With r²SCAN, we obtain for TlPb2Te2Br in I4/mmm a cell volume per atom of 35.9 Å³ per atom. Calculations on CaMgIn in No. 62 with r²SCAN yield a hyperbolic window width ΔE of 0.00 eV, a chroma C* of 4, a perceptual lightness L* of 83, an a* (CIE 1976 L*a*b*) of 2, a CIELAB yellow-blue coordinate b* of 3 and a smallest eigenvalue of the plasma frequency tensor of 3.23 eV. With r2SCAN+D4, we obtain for BiAuO3 in P-1 a total magnetic moment per atom of 0.00 μB/atom. With r2SCAN+rVV10, we obtain for Cs2SnBr6 in No. 164 a formation energy per atom of -1.43 eV/atom. Calculations on ZrBeB4 in No. 65 with DFT-LDA yield an attenuation length at a wavelength of 30.4 nm from time-dependent DFT of 12.2 nm, an attenuation length at a wavelength of 58.4 nm from time-dependent DFT of 10.1 nm, a TDDFT reflectance at 30.4 nm of 3.02 % and a TDDFT reflectance at 58.4 nm of 29.2 %. Calculations on Sr2AsCl in C2/c with G0W0 with spin-orbit coupling yield a calculated VBM–CBM gap of 2.57 eV. Calculations on Sb2SiO5 in No. 15 with a learned potential, which relaxed it where DFT didn't yield a volume after relaxation with a machine-learning potential only of 13.62 Å³ per atom, a formation energy E_f from a purely MLIP-based relaxation of -2.087 eV/atom and a ΔE_hull from MLFF-only structural relaxation of 38 meV atom⁻¹. With r2SCAN+rVV10, we obtain for NbOBr3 in No. 40 a largest principal effective mass of holes of 11.76 m_e, a separation ΔE between the top valence band and the next lower band at the hole band edge of 0.84 eV, a smallest vertical gap to the next band up among states near the conduction band edge of 0.16 eV, a minimum splitting between the top two valence bands near the VBM of 0.14 eV, a conduction-band effective mass in the lightest intralayer direction of 0.85 m_e and an in-plane m*e,max/m*e,min of 5.1. With phonons at Γ and the response to a field (r2SCAN+rVV10), we obtain for LuCuCd2Se4 in No. 156 (temperature: 300, bands: hse06, carriers: electrons, doping: 19) an AMSET input static dielectric constant ε0 of 12.4 and a polar phonon effective energy ħω_eff of 23 meV. Calculations on BiSbTeS2 in Pnma with r2SCAN+rVV10 yield a static dielectric constant ε0 of 52.5. Calculations on Ba2ZnS3 in No. 62 (temperature: 300, bands: hse06, carriers: holes, doping: 19) with strained cells' levels (r2SCAN, without spin-orbit coupling) yield a hole deformation potential of 1.4 eV. With GGA-PBEsol, we obtain for NaBO2 in No. 167 a static dielectric constant ε0 of 7.6. Calculations on RuRhP2 in No. 11 with r²SCAN yield a formation energy per atom of -0.70 eV/atom. Calculations on Bi(CO3)F in No. 38 with HSE yield a total magnetic moment per atom of 0.00 μB/atom. Calculations on Zr3CN2 in No. 164 with r²SCAN yield an unscreened plasma frequency ωp from the r²SCAN functional of 7.15 eV, a 300 K resistivity of 8-nm-wide square nanowires calculated with the r²SCAN functional of 27.1 micro-ohm cm, a phonon contribution to the resistivity at 77 K (Ziman formula, r2SCAN meta-GGA) of 1.21 micro-ohm cm, a temperature coefficient of the phonon-limited resistivity at 300 K of 0.45 % per K, an electron transport lifetime τtr at 300 K (Drude model, r2SCAN) of 6.1 fs and a ratio of the largest to the smallest principal resistivity calculated with r2SCAN of 1.01. Calculations on ZnGa2O4 in No. 74 with HSE yield a calculated VBM–CBM gap of 3.37 eV. With DD-r2SCANH with spin-orbit coupling, we obtain for CaGeO3 wollastonite in P-1 a bandgap difference (lowest direct − fundamental, DD-r2SCANH) of 0.13 eV. Calculations on ordered K0.5Na0.5AsH2 in No. 5 with DD-r2SCANH with spin-orbit coupling yield a bandgap difference (lowest direct − fundamental, DD-r2SCANH) of 0.00 eV. With r2SCAN+rVV10, we obtain for YBCl in Cmcm a total magnetic moment per atom of 0.00 μB/atom. With r2SCAN+rVV10, we obtain for YRh3Ga2 in Imma a largest principal value of the plasma frequency tensor of 6.98 eV and a plasma frequency anisotropy (ωp,max − ωp,min) of 4.37 eV. With r2SCAN with independent particles and HSE06's gap, at 589 nm, we obtain for MgTi5As2O16 in No. 65 a refractive-index anisotropy Δn at 589 nm (when below the direct energy gap) of 0.220 and a n at 589 nm (for ħω < direct Eg) of 2.35. With r2SCAN+rVV10, we obtain for Hg2Zn2(SO4)3 in No. 15 a cell volume per atom of 14.1 Å³ per atom. Calculations on NaBaP in P4/nmm with r2SCAN, of the electrons alone, at long wavelengths yield a refractive index of 2.766 and a birefringence δ of 0.126. With r²SCAN, we obtain for NiAs-type IrSb a total magnetic moment per atom of 0.00 μB/atom.